Simulation summary

N on O's site in amorphous InGaZnO4 of low density (4.75 g/cm³), at an O site originally bonded to Ga at 1.83 Å, Ga at 1.85 Å, Zn at 1.90 Å
functional: HISS
remark: a learned potential made the glass; not checked against measurements, and a related check on crystals missed; one site in one model; includes a lasting rearrangement of the glass
(+/-) defect level below the bottom of the conduction band: 1.25 eV
(+/-) defect level above the top of the valence band: 2.21 eV